First-principles data

Al4P3Sb [Amm2], neutral P vacancy (site 1 of 2), 32-atom cell
functional: LAK
maximum local spin moment: 0.074 μB

Au3Cd2 [C2/m], (001) surface, 9.5 Å film
functional: PW91
remark: doubtful: the k-mesh, or the interpolation on it, may be too coarse
density of states within about 0.2 eV of the Fermi energy: 0.312 states/eV per atom

Ba4SiGe3O12 [P1]
functional: r2SCAN0
calculated band gap: 6.58 eV

InGaSe2 [P63mc]
functional: PET-OMAD-S+D3(BJ) (machine-learned potential)
K0: 35 GPa

rutile WO2 [P42/mnm]
functional: PW91
density of states within about 0.2 eV of the Fermi energy: 0.262 states/eV per atom

PtTe2, (10-10) film, about 10 Å thick
functional: PBE
density of states within about 0.2 eV of the Fermi energy: 0.483 states/eV per atom

Ge3Si3C2 [P3m1]
functional: MS2
density of states within about 0.4 eV of the Fermi energy: 0.106 states/eV per atom

HfTiN2 [P-6m2], neutral Ti_Hf, 36-atom cell
functional: PBEsol
average outward displacement of the defect's nearest neighbors: -0.034 Å
maximum atomic displacement in the host lattice: 0.036 Å